Computed values

1. amorphous In-Zn oxide (In:Zn = 5:1), O atom (of a hydroxyl; neighbours Zn at 1.91 Å (which has 3 O), Zn at 1.96 Å (4 O); H at 1.000 Å; 1.0 Å from the defect) at interstitial H (charge -1; as a hydroxyl; nearest metals Zn at 2.4 Å, Zn at 2.4 Å, Zn at 2.5 Å, In at 2.5 Å and In at 3.1 Å): LAK ΔSCF on r²SCAN geometries (remark: a learned potential made the glass; metals trap two of the electrons, and in HSE06 such forms are almost never as stable as charge +1; includes a lasting rearrangement of the glass; without the cell's charged background, about 0.2 eV higher per unit of positive charge) core-level O 1s binding-energy shift (relative to its element's mean in the defect-free film) 0.76 eV
2. Mn(C<sub>3</sub>H<sub>2</sub>O<sub>4</sub>)(H<sub>2</sub>O)<sub>4</sub>(aq) + H<sub>2</sub>O = Mn(C<sub>3</sub>H<sub>2</sub>O<sub>4</sub>)(OH)(H<sub>2</sub>O)<sub>4</sub>⁻ + H⁺, ligand, in any protonation state: malonate: r²SCAN-D4/SMD//B3LYP-D4 with 12 explicit outer waters (remark: the same calculation in ωB97M-V/SMD missed its lab check; the method's mean absolute error on like measurements is 2.6 log units) pKa at 25 °C 9.7
3. hydroxylated monoclinic HfO2(-111), with 2.3 terminal OH and 2.3 bridging OH per nm², C atom (in C6H18HfN3; bonded to 3 H and N; one of 6 alike) of reacted Hf(NMe2)4 (split into C6H18HfN3 (on Hf and O) and C2H7N (with H from the slab, with no bond to the surface)), coverage 0.76 per nm²: PBEsol ΔSCF on r²SCAN+rVV10 geometries (remark: not checked against measurements; other products may be lower) core-level C 1s binding-energy shift (relative to C bonded to 3 H and N in gaseous Hf(NMe2)4, a mean over 8 such atoms) -0.29 eV
4. Mo<sub>3</sub>Si (Pm-3n, #223), In diffusion via vacancies, on Mo's site, paired with a vacancy of Mo: DFT (r2SCAN) (remark: not checked against measurements) solute-vacancy binding energy (positive if they attract) 1.63 eV
5. gas-phase silylation reaction GeH<sub>4</sub> + SiHCl<sub>3</sub> → GeH<sub>3</sub>SiCl<sub>3</sub> + H<sub>2</sub>: ωB97M-V//ωB97X-D3(BJ) (remark: not checked against measurements) reaction enthalpy at 298 K -0.1 kJ/mol, Gibbs energy of reaction at 100 °C and 1 bar 6.8 kJ/mol, Gibbs energy of reaction at 200 °C and 1 bar 8.6 kJ/mol, Gibbs energy of reaction at 300 °C and 1 bar 10.1 kJ/mol, Gibbs energy of reaction at 400 °C and 1 bar 11.4 kJ/mol
6. reaction Al(CH3)* → Al* + CH3* on Al-terminated Al3Ta(110) precovered with 9.3 C per nm², 1.4 nm² cell: r²SCAN+rVV10//rev-vdW-DF2 (remark: the same calculation in rev-vdW-DF2 missed its lab check on clean surfaces' barriers; the layer has a lower arrangement that the search missed; the surface itself rearranges; counts from the reactant's rearranged layer; the top may be too high, as its layer is in a higher form than the reactant's; the search may have missed a lower arrangement of the layer; may include a further rebuilding of the surface; it binds differently on the clean surface; the top lies below the separated reactants or products) energy of the transition state less that on the clean surface, both relative to the gas -1.66 eV
7. Ca-Si co-doped wurtzite AlN with 16.7% Ca and 16.7% Si on the cation sites, (0001) film at +2% biaxial strain, one quasi-random Al32Ca8Si8N48 cell, uniform polarization reversal through the layered hexagonal structure: r²SCAN+rVV10 mean travel of the anions relative to the cations 1.105 Å, effective charge of an anion over its travel -3.06 e
8. amorphous In-Ga mixed oxide with a molar In-to-Ga ratio of 1:1, In atom (bonded to 5 O; 3.78 Å from the defect) at interstitial H (charge -1; as H on metal; nearest metals In at 1.7 Å, Ga at 2.7 Å, In at 2.8 Å, Ga at 2.8 Å and Ga at 3.4 Å): DFT (r2SCAN) (remark: such values missed their lab check, which had only other elements; a learned potential made the glass; usually not the lowest form at this charge) quadrupole coupling C_Q of ¹¹⁵In 143 MHz, field-gradient asymmetry η 0.65
9. a-In–Ga–Zn–O with cation ratio In:Ga:Zn = 3:1:2, In atom (bonded to 5 O; to 6 O without the defect; 2.10 Å from the defect) at an O vacancy with one H 3.3 Å away (charge -1; as H on metal; the missing O was bonded to 3 In and 1 Zn; the metals nearest to the vacant site are In at 1.7 Å, In at 2.1 Å, In at 2.5 Å, In at 2.7 Å and Zn at 3.7 Å): HSE06 on r²SCAN geometries (remark: such values missed their lab check, which had only other elements; a learned potential made the glass; it may ionize in a larger cell; metals trap two of the electrons, and in HSE06 such forms are almost never as stable as charge +1; the sign means little, as η is near 1) quadrupole coupling C_Q of ¹¹⁵In 214 MHz
10. a-In–Ga–Zn–O with cation ratio In:Ga:Zn = 1:3:2, O atom (neighbours Ga at 1.80 Å (which has 4 O), Zn at 1.87 Å (4 O), Zn at 1.99 Å (3 O)), defect-free, quenched sample 8, 1 eV broadening, energy scale calibrated to ZnO's measured peak: LAK with a full core hole on r²SCAN geometries (remark: not checked against measurements; a learned potential made the glass) peak cross-section of the O K-edge absorption (1st of 3 peaks) 1.06 Mb, peak cross-section of the O K-edge absorption (2nd of 3 peaks) 0.95 Mb, peak cross-section of the O K-edge absorption (3rd of 3 peaks) 0.46 Mb
11. hydroxylated hexagonal La<sub>2</sub>O<sub>3</sub>(0001) surface at a coverage of 10.0 OH nm⁻², O atom (bonded to Mo) of intact adsorbed MoO2Cl2, coverage 0.83 per nm²: r²SCAN ΔSCF on r²SCAN+rVV10 geometries (remark: its lab check passed, but had no case like this; one of several forms of this termination; the surface is metastable, as it has a lower form; partly dissociated, with a bond stretched by over 18%; the substrate's O line converged slowly; a bond of the surface opens) initial-state part of the O 1s shift (relative to the substrate's own line) 2.14 eV
12. Ir(111), with a quarter layer of O in fcc hollows (2×2), surface O atom (bonded to Ir, and to C of the adsorbate; 0.7 Å above the adsorbate-free surface's top heavy atom) beside reacted Co(CO)3(NO) (split into C2CoNO3 (on Ir) and CO (on Ir and O)), coverage 0.98 per nm²: r²SCAN+rVV10 (remark: other products may be lower) bond length O-Ir 2.06 Å, bond length O-C (to the adsorbate) 1.28 Å